DFT results

Crystal	Space group	System	Method	ε_s
monoclinic ordered CsCdBr0.5Cl2.5	Cm, monoclinic	-	DFT (PBEsol)	8.3
tetragonal zinc aluminum selenide	P-42m, tetragonal	+1.5% uniaxial strain along [110]	DFT (PBEsol)	9.5
SrCaF4	I41/amd	-	DFT (PBEsol)	8.0
monoclinic ordered SrLuCuSe1.5S1.5	Cm, monoclinic	-1.5% uniaxial strain along [010]	r2SCAN meta-GGA	14.4